DFT results

Crystal, Space group, Case, Functional, Remark, E_vac − E_CBM [eV], expt.
GaN, -, "(10-10)-oriented film, ≈11 Å thick, Ga → Al substitution at the outermost Ga sites", vdW-DF-cx, -, 3.8, -
(100) Li3Cl2I surface, I4/mmm, film thickness 9.7 Å, HSE, doubtful: the cell's symmetry or starting geometry may have kept it from a lower structure, 1.8, -
(100) Ag2GeS3 surface, Cmc2_1, film thickness 17.5 Å, PBEsol+D3(BJ), -, 4.6, -
(110) AgPS3 surface, C2/m, film thickness 5.7 Å, GGA-PBE, -, 4.2, -
(110) chalcopyrite CuAlS2 surface, -, film thickness 9.4 Å, SCAN, -, 4.0, -
InAlPAs, R3m, "(11-20) surface, 8.1 Å film", DFT-LDA, -, 4.3, -
(100) HfTiO4 surface, C2, film thickness 9.7 Å, GGA-PBE, -, 4.5, -
WS2, -, two-dimensional structure, GGA-PBEsol, -, 4.0, -
(001) beta-RuP4 surface, -, film thickness 11.7 Å, PBE0@PBE, "doubtful: the step to a band edge, which was taken from another method's bands, may not hold here", 4.2, -
Hg2SSe, P3m1, "(11-20) surface, 4.3 Å film", GGA-PBEsol, -, 4.1, -
(001) α-cristobalite SiO2 surface, -, film thickness 5.2 Å, GGA-PBEsol, -, 4.6, SiO2 (phase not stated): electron affinity = 0.9 eV
(11-20) alpha-GeTe surface, R3m, film thickness 10.4 Å, GGA-PBE, -, 4.0, "GeTe (R3m): electron affinity = 4.2 eV (2e+20 carriers per cm³, from Al-Al2O3-GeTe junction, tunnelling)"